- initially clean β-Si3N4(10-10) surface after adsorption of 3.0 HF molecules per nm², cell area 1.32 nm²: rev-vdW-DF2//r2SCAN+rVV10 (remark: a rebuilt layer, which a real surface needn't reach) vacuum level shift relative to the unmodified surface, referenced to the electrostatic potential deep in the slab -0.27 eV
- monoclinic AuAl (P21/m), off-center C on the Au site, 2e Au sublattice, 1st-neighbour Al at 2.61 Å, β = 92°: r²SCAN (remark: a host atom left its site as it relaxed; may depend on the cell's size) Ω_rel (supercell size: 240 sites) -3.2 Å^3, shortest defect–Al distance 1.96 Å, off-centre displacement of the C defect atom from its site 1.28 Å, Bader charge of the C defect atom -2.71 e